Computed values

At the DFT (r2SCAN) level, oxygen vacancy (V_O) in low-density amorphous InGaZnO4 (ρ = 5.53 g/cm³) (structure 5, 168 atoms per cell) (remark: a learned potential made the glass; not checked against measurements) shows a mean relative energy of all O-site configurations, each locally relaxed only, vs. the lowest-energy structure found, charge +2 of 1.51 eV and a σE over all O sites (q = +2, each only locally relaxed) of 0.77 eV.